Simulation summary

crystal & space group & case & functional & remark & result \\
\hline
amorphous In-Ga-O with In:Ga = 1:5 & - & O atom (bonded to 1 In and 2 Ga; 3.87 Å from the defect) at an O vacancy (charge 0; the missing O was bonded to 3 Ga; nearest metals Ga at 1.4 Å, Ga at 1.6 Å, Ga at 2.8 Å, Ga at 3.2 Å and Ga at 3.4 Å) & r2SCAN & such values missed their lab check; a learned potential made the glass; the sign means little, as η is near 1 & ¹⁷O quadrupole coupling C_Q (eQV_zz/h) 4.20 MHz; EFG asymmetry parameter η 0.91 \\
transfer of one chlorine atom from Al(CH$_{3}$)$_{2}$Cl* to the surface, leaving Al(CH$_{3}$)$_{2}$*, on Al/Co-terminated CoAl(110) with Co preadsorbed at an areal density of 17.6 nm⁻² & - & simulation cell of 0.91 nm² in the surface plane & rev-vdW-DF2 & this method missed its lab check on clean surfaces' barriers; no saddle, as the path falls straight to the products; a reactant or product has no intact minimum; further bonds break past the saddle & apparent barrier along the proposed path, referenced to the gas-phase reactant -1.91 eV \\
cleavage of SiH$_{3}$Cl* into SiH$_{3}$* + Cl* on a TaSi$_{2}$(10-12) slab terminated by Si and pre-covered by 3.9 N(CH$_{3}$)$_{2}$ per nm² & - & simulation cell of 1.53 nm² in the surface plane & rev-vdW-DF2 & the layer rearranges into a higher form than its reference, and a lower one may exist & silicon-chlorine distance in the activated complex (bond being broken) 3.63 angstrom; magnitude of the TS imaginary frequency with the slab atoms held fixed 35 cm^-1; net Bader charge of the adsorbate at the transition state -0.92 e; ΔE$_{ZPE}$‡ for the forward reaction -0.04 eV \\
gaseous Ru(tmm)Cl2(CO)2 & - & tmm: trimethylenemethane & ωB97M-V//ωB97X-D3(BJ) & a species has a lower, rearranged form & singlet–triplet gap (E$_{T}$ − E$_{S}$) 77.3 kJ mol⁻¹ \\
4-atom Re cluster on bare β-Si$_{3}$N$_{4}$(0001) & - & before reaction with the surface & r2SCAN+rVV10 & this method missed its lab check; the surface is metastable, as it has a lower form; the flat form isn't level & relative energy of the upright or heaped isomer with respect to the flat-lying isomer -0.94 eV \\
Ru-for-Mo substitution at the CSL interface of tetragonal MoSi$_{2}$(110) and TiN(111) (Ti-terminated) & - & one solute per 0.71 nm² of interface, lattice-matched at 4:9 surface cells with a 0.1° twist, mismatch strain of 0.9% and 0.6% taken up by TiN & r2SCAN & not checked against measurements; an idealized interface, with no sites tried inside the TiN & solute binding energy at the most stable site relative to a substitutional site in bulk MoSi$_{2}$, negative if bound -0.84 eV \\
amorphous In-Zn oxide (In:Zn = 5:1) & - & O atom (bonded to 3 In; to 4 In without the defect; 1.81 Å from the defect) at an O vacancy (charge +2; the missing O was bonded to 3 In; nearest metals In at 1.9 Å, In at 2.0 Å, In at 2.2 Å, In at 3.7 Å and In at 3.9 Å) & r2SCAN & such values missed their lab check; a learned potential made the glass & ¹⁷O quadrupole coupling C_Q (eQV_zz/h) 5.39 MHz; EFG asymmetry parameter η 0.49 \\
O-deficient site (V_O) with 2 H added, close to the a-Al$_{2}$O$_{3}$/a-SiO$_{2}$ interface & - & a-SiO$_{2}$ side of interface 1, d = 0.5 Å & HSE06 & one site in one model; this method missed its lab check & trap energy E$_{T}$ − E$_{V}$ for the 0/-2 transition, with respect to the a-Al$_{2}$O$_{3}$ valence band 5.08 eV \\
Al$_{0.75}$Sc$_{0.25}$N with dual cation substitution by Mg (8.33%) and Hf (8.33%) in the layered-hexagonal (h-BN-type) phase, layers held planar & - & fully relaxed, single Al$_{28}$Sc$_{12}$Hf$_{4}$Mg$_{4}$N$_{48}$ SQS & HSE06 on r2SCAN+rVV10 geometries & not checked against measurements & VBM relative to wurtzite, aligned at the anions 0.80 eV; conduction-band offset relative to the wurtzite phase, aligned at the anions -0.18 eV \\
ZnInGaO4 & R3m & interstitial B, ordered model, charge +3, no free-carrier scattering, averaged over directions & r2SCAN + T-matrix and Boltzmann transport & this method missed its lab check on dopants that give free carriers; the defect's scattering is probably a little low; the real, disordered material conducts heat much less well & number density of defects degrading the 300 K lattice thermal conductivity by 10% 9.7e+18 cm^-3; number density of defects degrading the 300 K lattice thermal conductivity by 50% 1.8e+20 cm^-3 \\
P21/c HfO$_{2}$ with C substituting on 3.12% of anion sites, charge-balanced by O vacancies at 3.12% site concentration & - & unstrained Hf$_{32}$C$_{2}$O$_{60}$ supercell & LDA & not checked against measurements & E − E_Pca2_1 -63.4 meV per formula unit \\
W(110) covered by half a monolayer of O in 3-fold hollow sites with (2×1) periodicity & - & band of the skeletal bend at N bonded to two C and two W (mixed with the rock of CH3 bonded to N; symmetric W-N stretch of N bonded to two C and two W; the higher in wavenumber of 2 such; one mode per cell) at the reacting site after the step SiMe3(NMe2) → SiMe3* + NMe2*, lateral cell size 1.1 nm² & PBEsol & not checked against measurements; the product may have lower forms & IR intensity per cell with the field normal to the surface 0.2 km/mol \\
the gas-phase protolysis GeH(NH2)3 + NH3 → Ge(NH2)4 + H2 & - & - & transition-state theory with Eckart tunneling on PW6B95-D3(BJ)//ωB97X-D3(BJ) & the same calculation in ωB97M-V missed its lab check on rates & log10 of the bimolecular rate constant in cm³/(molecule·s) at 100 °C (high-pressure limit) -36.2; log10 of the bimolecular rate constant in cm³/(molecule·s) at 200 °C (high-pressure limit) -31.7; log10 of the bimolecular rate constant in cm³/(molecule·s) at 300 °C (high-pressure limit) -28.6; log10 of the bimolecular rate constant in cm³/(molecule·s) at 400 °C (high-pressure limit) -26.4 \\
COOH adsorbed on Ru(10-15) precovered with 1.8 (EtCp) per nm² & - & 1.69 nm² cell & rev-vdW-DF2 & this method missed its lab check on clean surfaces; the clean surface's cell may differ in width & ΔE$_{ads}$ relative to the clean surface (positive = weaker adsorption) -0.10 eV \\
rutile TiO$_{2}$ & P4$_{2}$/mnm, tetragonal & substitutional rhenium on the titanium site, N↑ − N↓ equivalent to 0 μB at q = +3 and 1 μB at q = +2 & HSE06 & depends on the cell's size; the host also self-traps holes; such barriers missed their lab check, and real ones can be far lower & classical hole-capture energy barrier from the crossing of the configuration-coordinate curves, initial charge +2 0.20 eV; Marcus barrier height for hole trapping at the defect with charge +2 0.21 eV \\
Ga$_{2}$O$_{3}$ with an amorphous structure & - & Ga atom (bonded to 6 O at 1.84 to 2.18 Å), defect-free, melt-quenched sample 7 & HSE06 on r2SCAN geometries & such values missed their lab check; a learned potential made the glass & NQCC C_Q for Ga-71 -23.3 MHz \\
wurtzite GaN & P6$_{3}$mc, hexagonal & substitutional iron on the gallium site adjacent to substitutional lithium on the gallium site, charge +1, spin 3, about Cs symmetry, nucleus: Ga with 4 N at 1.93 to 1.95 Å, 4.54 Å from the atom with the most spin, mean of 2 alike & HSE06 & may be spin-contaminated; the isotropic part lacks core polarization & principal value of A(⁶⁹Ga) closest to zero -16.8 MHz; middle principal value of A(⁶⁹Ga) by magnitude -17.6 MHz; ⁶⁹Ga principal hyperfine coupling constant (largest in magnitude) -17.6 MHz \\
RuO$_{2}$ & P4$_{2}$/mnm, tetragonal & chlorine interstitial migration, equilibrium configuration Cl replacing O (host O ejected), highest transition state on the [001] path, 5 O and 3 Ru nearest neighbours, O sublattice displaced off ideal sites & r2SCAN & run without spin, though r2SCAN would give the crystal moments & lower local-mode energy ħω_⊥ of chlorine transverse to the path (frozen host) 37 meV; higher Cl vibrational frequency ħω normal to the jump path in a rigid host lattice 44 meV \\
La at the Σ5 (310)[001] symmetric tilt grain boundary in bcc Mo & - & one solute atom per 0.78 nm² & r2SCAN & not checked against measurements & free-surface segregation energy, ΔE$_{seg}$^FS, relative to substitutional solute in bulk Mo, for the lowest-energy site on either fracture surface (negative = segregation favored) -5.38 eV \\
AlAs & F-43m, cubic & under equibiaxial tensile strain in the (100) plane, relaxed along the normal & HSE06 on r2SCAN geometries & on a coarse k-mesh that may miss the band edges & band gap at the r2SCAN maximum stress 0.00 eV \\
amorphous multicomponent oxide with In, Ga and Zn cations in a mole ratio of 1:3:6 & - & Zn atom (bonded to 4 O; 3.85 Å from the defect) at interstitial H (charge +1; as a hydroxyl; nearest metals Zn at 2.5 Å, Zn at 2.5 Å, Zn at 2.6 Å, Ga at 3.1 Å and In at 3.6 Å) & LAK on r2SCAN geometries & such values missed their lab check; a learned potential made the glass; includes a lasting rearrangement of the glass & C_Q (e²qQ/h) of ⁶⁷Zn 21.8 MHz \\
perovskite BaZrO$_{3}$ with 1 Zr replaced by Zn and 2 Ba by La in a supercell of 8 formula units & - & most stable configuration found, fully relaxed, P1 symmetry, pseudocubic a ≤ b ≤ c, clamped single-domain values at 0 K & r2SCAN+rVV10 with PBEsol's Born charges and ε∞ & this method missed its lab check; the cell is polar, so this may be a frozen ferroelectric's response & orientationally averaged static dielectric constant 42.5; ε$_{a}$(0) 38.8; static dielectric constant along b 46.9; zero-frequency relative permittivity for E ∥ c 41.6 \\
amorphous In-Ga-O with In:Ga = 1:2 & - & Ga atom (bonded to 4 O and 1 H; to 4 O without the defect; 1.78 Å from the defect) at interstitial H (charge -1; as H on metal; nearest metals Ga at 1.6 Å, Ga at 1.8 Å, Ga at 2.9 Å, Ga at 3.1 Å and In at 3.2 Å) & HSE06 on r2SCAN geometries & such values missed their lab check; a learned potential made the glass; usually not the lowest form at this charge; includes a lasting rearrangement of the glass; the sign means little, as η is near 1 & NQCC C_Q for Ga-71 9.8 MHz \\
NiSi & Pnma & As-C pair (As on Si's site and C off-centre on a vacant Ni site), MnP type structure, 96-site supercell & r2SCAN & not checked against measurements; may include binding to the vacancy beside C; the interaction reaches far, so further shells and periodic images may matter & E$_{b}$ of the most stable configuration found (E$_{b}$ > 0 for attraction) 0.263 eV \\